Simulation summary

According to r2SCAN meta-GGA, Tl2CdSnSe4 [No. 121] has a ΔE_f of -0.57 eV atom⁻¹.